1T-VS2 [P-3m1], Cd substituting for V, 1 in 9 by HSE06+D3(BJ) -> near-Fermi-level density of states (DOS, window half-width ≈ 0.4 eV) 0.143 states/eV per atom, spin polarization near the Fermi level 57.68 %, net spin magnetisation per cell 6.026 Bohr magnetons, maximum atom-resolved spin moment 1.158 Bohr magnetons
Be₁₂Ti [C2/m, #12] by GGA-PBEsol (remark: doubtful: it relaxed to a cell whose proportions differ from the given one's by over 8%) -> near-Fermi-level density of states (DOS, window half-width ≈ 0.4 eV) 0.210 states/eV per atom
Pt₅CdP [P4/mmm, #123] by r²SCAN -> near-Fermi-level density of states (DOS, window half-width ≈ 0.4 eV) 0.407 states/eV per atom
Cu3FeS4 [I-42m], Au substituting for Fe, 1 in 4 by SOGGA -> near-Fermi-level density of states (DOS, window half-width ≈ 0.4 eV) 0.652 states/eV per atom, spin polarization near the Fermi level 10.47 %, net spin magnetisation per cell 7.985 Bohr magnetons, maximum atom-resolved spin moment 2.543 Bohr magnetons
Zr₆InAl [Pm3̄, #200] by r²SCAN -> near-Fermi-level density of states (DOS, window half-width ≈ 0.4 eV) 1.070 states/eV per atom
Mg₂La₄HgSn [Pmmm, #47] by r²SCAN -> near-Fermi-level density of states (DOS, window half-width ≈ 0.4 eV) 0.892 states/eV per atom
InSb [Cmcm] by OFR2 -> near-Fermi-level density of states (DOS, window half-width ≈ 0.4 eV) 0.405 states/eV per atom
BaAgSn [P2₁3, #198] by HISS -> near-Fermi-level density of states (DOS, window half-width ≈ 0.4 eV) 0.468 states/eV per atom